Calculated properties

At the HSE06 ΔSCF on r2SCAN+rVV10 geometries level, a surface Zn atom (bonded to 3 O, and to Cl of the adsorbate; 1.1 Å below the adsorbate-free surface's top heavy atom; one of 2 alike) beside the adsorbed product of the step O-H* + ZrCl4 → O-ZrCl3* + HCl on hydroxylated wurtzite ZnO(0001), with 5.6 bridging OH per nm² (coverage 0.92 per nm²) (remark: its lab check passed, but had no case like this; the slab has an unscreened polarization field; the slab's own field lowers the top's lines by roughly 0.2 eV against the substrate's; its calibration, in a metal, may not carry over; the product may have lower forms) shows a core-level Zn 2p3/2 binding energy (from the vacuum level of the adsorbate-free surface, calibrated to one measured line) of 1024.59 eV. According to transition-state theory on optB88-vdW//r2SCAN+rVV10, the reaction O-H* + Mo(PhEt)2 → O-Mo(PhEt)(PhEt·H)* (Mo(PhEt)2 = bis(ethylbenzene)molybdenum) at a full inhibitor layer of acetic acid (bound by AcOH + OH* → C2H3O2* + H2O; 3.4 per nm²) on non-crystalline SiO₂ with 4.1 surface OH groups per square nanometer (1.45 nm² cell, gas at 10 Pa) (remark: not checked against measurements; a spectator ligand has slipped on or left its metal; one patch of a glass that a learned potential made; the product can fall back, so it assumes a further step that takes 1 s; the slab has a lower form; with estimated vibrations) has a log10 of the net rate per site in s⁻¹, ignoring competing reactions (150 °C) of -27.4, a log10 of the net rate per site in s⁻¹, ignoring competing reactions (250 °C) of -25.1 and a log10 of the net rate per site in s⁻¹, ignoring competing reactions (350 °C) of -23.6. At the HSE06 hybrid DFT level, a defect pair of a Zn antisite on the Ga site and a Zn antisite on the Ga site in monoclinic IGZO (P2/m) (Ga and Zn ordered in rows, charge -1, spin 1/2, about Cs symmetry, nucleus: Zn with 4 O at 1.96 to 2.00 Å, 2.0 Å from the atom with the most spin) (remark: the isotropic part lacks core polarization) shows an isotropic ⁶⁷Zn hyperfine coupling a of -17.6 MHz and an axial ⁶⁷Zn hyperfine coupling b (A∥ = a + 2b) of -1.26 MHz. According to r2SCAN+rVV10, a top Hf atom (originally bonded to 5 F and 1 O) carrying 1 CH3 (the surface has 1 F fewer) on F-covered amorphous HfO₂ (6.7 F atoms/nm²) (1.19 nm² cell) (remark: one patch of a glass that a learned potential made; the surface is metastable, as it has a lower form) has a Bader charge of the Hf atom of 2.65 e, a total Bader charge of the ligands of -0.50 e, an outward displacement of the Hf atom of -0.03 Å, a length of the Hf atom's shortest bond to the surface of 1.96 Å and a number of the Hf atom's remaining bonds to the surface of 5. According to LAK + Boltzmann transport with a constant mean free path, Nb2InC MAX phase (P63/mmc) (r2SCAN structure) (remark: the same calculation in r2SCAN missed its lab check) has an apparent carrier density from the size of the mean Hall coefficient at 295 K of 14.5 ×10²² cm⁻³ and a Hall mobility at 295 K per nm of mean free path of 0.289 cm²/(V s). According to ωB97X-D3(BJ), the bimolecular gas-phase exchange MoCl₅ + SiH₂I₂ → MoCl₄I + SiH₂ClI has an activation entropy at 298 K and 1 bar (from separated reactants, doublet path) of -190.8 J/(mol K) and a zero-point contribution to the activation enthalpy (from separated reactants, doublet path) of 2.9 kJ/mol. According to PBE0-D3(BJ), gaseous SiH3(NHEt) has a Si-H distance (centre to ligand) of 1.487 Å, a Si-N distance (centre to ligand) of 1.715 Å, an intrinsic atomic orbital charge on the central Si of 0.79 e and a Bader charge on the central Si of 2.83 e. According to PBE0-D3(BJ)//ωB97X-D3(BJ), the gas-phase dissociative electron attachment e⁻ + InMeBr → InMe + Br⁻ (remark: not checked against measurements) has a thermochemical threshold energy at 0 K of -0.90 eV. According to scalar-relativistic r2SCAN, a free pair of neutral scandium and selenium atoms (lowest electronic state found, relative to the separate atoms) (remark: not checked against measurements) has an interaction energy (2 Å apart) of -3.796 eV. According to ωB97X-D3(BJ), gaseous Sb(OH)⁺ (doublet, cation of: hydroxoantimony) has a Sb-O distance of 1.872 Å. At the harmonic transition-state theory on RPBE//rev-vdW-DF2 level, Cl loss from TiCl₄* to give TiCl₃* and Cl* on the Si-terminated (210) facet of TiSi (axis convention b < c < a) shows a log10 of the forward rate constant in s⁻¹ (200 °C) of 9.4, a log10 of the forward rate constant in s⁻¹ (300 °C) of 10.0, a log10 of the forward rate constant in s⁻¹ (400 °C) of 10.4, a log10 of the backward rate constant in s⁻¹ (300 °C, per site at unit coverages) of 7.0 and a log10 of the reaction probability per collision from the gas (300 °C) of -1.1. At the r2SCAN+rVV10//rev-vdW-DF2 level, the conversion of adsorbed CH₃CH and adsorbed oxygen into adsorbed CH₃C and adsorbed OH on Cu(111) (remark: not checked against measurements) shows a reaction energy (each species adsorbed separately) of -0.38 eV.